Compound & Case & Theory & Remark & Result \\
\hline
amorphous Ga-Zn mixed oxide with a molar Ga-to-Zn ratio of 1:2 & Ga atom (bonded to 4 O; 2.46 Å from the defect) at an O vacancy holding two H (charge +2; as one H on metal and a hydroxyl; the missing O was bonded to 2 Ga and 1 Zn; nearest metals Ga at 1.9 Å, Ga at 1.9 Å, Ga at 2.9 Å, Zn at 3.0 Å and Zn at 3.3 Å) & LAK on r²SCAN geometries & such values missed their lab check; a learned potential made the glass & quadrupole coupling C_Q of ⁷¹Ga -12.2 MHz \\
diffusion of the pair of substitutional Ag and a vacancy on Ru sites in bulk CsCl-type RuAl & - & r2SCAN & not checked against measurements & migration barrier 2.26 eV \\
bare Cu(111) & surface Cu atom (bonded to H and 9 Cu, and to Si of the adsorbate; 0.1 Å above the adsorbate-free surface's top heavy atom) beside reacted SiH3(OH) (split into H3OSi (on Cu) and H (on Cu)), coverage 1.14 per nm² & r²SCAN ΔSCF on r²SCAN+rVV10 geometries & its lab check passed, but had no case like this; other products may be lower & core-level Cu 2p3/2 binding energy (from the Fermi level, calibrated to one measured line) 932.99 eV; core-level Cu 2p3/2 binding-energy shift (relative to the substrate's own line) 0.19 eV; initial-state part of the Cu 2p3/2 shift (relative to the substrate's own line) 0.29 eV; final-state (screening) part of the Cu 2p3/2 shift (relative to the substrate's own line) -0.10 eV \\
amorphous Ga-Zn mixed oxide with a molar Ga-to-Zn ratio of 2:1 & Ga atom (bonded to 4 O; 3.88 Å from the defect) at interstitial H (charge -1; as H on metal; nearest metals Ga at 1.6 Å, Zn at 1.9 Å, Ga at 3.0 Å, Ga at 3.3 Å and Ga at 3.6 Å) & r2SCAN & not checked against measurements; a learned potential made the glass; usually not the lowest form at this charge; includes a lasting rearrangement of the glass; without the cell's charged background, about 0.2 eV higher per unit of positive charge; with the core hole its sign may differ & initial-state Ga 1s binding-energy shift (relative to its element's mean in the defect-free film) 0.35 eV; initial-state Ga 1s binding-energy shift (relative to the same atom without the defect) 0.14 eV \\